DFT results

SCAN+rVV10 gives hexagonal Zr₅Sb₃ (No. 193) an electronic density of states near the Fermi level (within about 0.4 eV) of 0.810 states/eV per atom.

HSE12s predicts that a neutral Ca vacancy in tetragonal Ga₂Pt₂Ca (No. 129) (30-atom host supercell) has an electronic density of states near the Fermi level (within about 0.4 eV) of 0.352 states/eV per atom.

LDA gives ScZrTiAl (P4/nmm) an electronic density of states near the Fermi level (within about 0.4 eV) of 1.067 states/eV per atom.

SOGGA11 predicts that a substitutional Au impurity at the Pt site in rhombohedral Pt₂Te₃ (No. 167) (1 in every 12 substituted) has an electronic density of states near the Fermi level (within about 0.4 eV) of 0.458 states/eV per atom.